Calculated properties

* CsRb4I5 (R-3m): GGA-PBEsol calculated lowest direct bandgap 3.803 eV
* hexagonal CrMoN4W2 (P-6m2, no. 187), neutral W vacancy (V_W), 32-atom cell: PBEsol+DMFT maximum long-time d-shell magnetic moment in the paramagnetic phase 0.819 Bohr magnetons, maximum equal-time d-shell moment 2.091 Bohr magnetons
* orthorhombic CsO4I (Pnma), (001) surface, 14.4 Å film: HSE03+SOC calculated lowest direct bandgap 4.612 eV
* monoclinic AlC4Zr6 (P21/m, no. 11), Al-site Pb (Pb_Al), 1 in 4: GGA-PBEsol near-Fermi-level density of states (DOS, window half-width ≈ 0.4 eV) 0.351 states/eV per atom
* tetragonal Pt7Ti (I4/mmm, no. 139), (100) slab, 3.9 Å film: r²SCAN (remark: doubtful) near-Fermi-level density of states (DOS, window half-width ≈ 0.2 eV) 1.135 states/eV per atom
* monoclinic CdSn5Te6 (C2/m, no. 12), Sn-site Bi (Bi_Sn) (site 1 of 3), 1 in 15: HSE (remark: doubtful: it includes the strain energy of another functional's geometry) substitutional energy 0.51 eV
* Ag21AlSn2 (Immm): GGA-PBEsol near-Fermi-level density of states (DOS, window half-width ≈ 0.4 eV) 0.258 states/eV per atom, alloy formation enthalpy from the Fm-3m parent compounds Ag7Al and Ag7Sn -2.806 meV per atom
* orthorhombic AlBa2In4Mg3 (C222, no. 21): vdW-DF-C09 near-Fermi-level density of states (DOS, window half-width ≈ 0.4 eV) 0.454 states/eV per atom